formula, case, functional, result
"PtF₆ + Ga(CH₃)₃ → Pt(CH₃)F₅ + Ga(CH₃)₂F TS (ligand exchange, gas phase)", triplet path, ωB97X-D3(BJ), breaking Pt–F bond length 3.36 Å; Mayer bond order of the scissile platinum–fluorine bond 0.00; breaking Ga–C bond length 2.94 Å; Mayer bond order of the scissile gallium–carbon bond 0.19; forming Pt–C bond length 3.25 Å; MBO(Pt···C) for the bond being formed 0.09
product complex for the gas-phase protonolysis reaction PtF₅I + HI → PtF₄I₂ + HF, triplet, ωB97X-D3(BJ), scissile Pt–F bond distance 3.37 Å; Mayer bond order of the reaction's scissile Pt–F bond 0.03; scissile H–I bond distance 2.82 Å; Mayer bond order of the reaction's scissile H–I bond 0.00; Pt–I distance (bond formed in the reaction) 2.55 Å; Mayer bond order of the Pt–I bond formed in the reaction 0.68
product complex for the gas-phase abstraction reaction PtF₆ + SiCl₃ → PtF₅ + SiCl₃F, doublet, ωB97X-D3(BJ), scissile Pt–F bond distance 3.89 Å; Mayer bond order of the reaction's scissile Pt–F bond 0.00; Si–F distance (bond formed in the reaction) 1.56 Å; Mayer bond order of the Si–F bond formed in the reaction 1.25
gas-phase TS for protolytic formation of Pt(OOH)F₅ from PtF₆ and H₂O₂ with release of HF, triplet path, ωB97X-D3(BJ), breaking Pt–F bond length 2.45 Å; Mayer bond order of the scissile platinum–fluorine bond 0.19; breaking H–O bond length 3.38 Å; Mayer bond order of the scissile hydrogen–oxygen bond 0.00; forming Pt–O bond length 2.77 Å; MBO(Pt···O) for the bond being formed 0.11
the reactant complex of the gas-phase protolysis PtH2F4 + H2 → PtH3F3 + HF, singlet, ωB97X-D3(BJ), scissile Pt–F bond distance 2.09 Å; Mayer bond order of the reaction's scissile Pt–F bond 0.39; H···H separation for the bond broken by the reaction 0.76 Å; Mayer bond order of the hydrogen–hydrogen bond that breaks during the reaction 0.98; Pt–H distance (bond formed in the reaction) 3.42 Å; Mayer bond order of the Pt–H bond formed in the reaction 0.00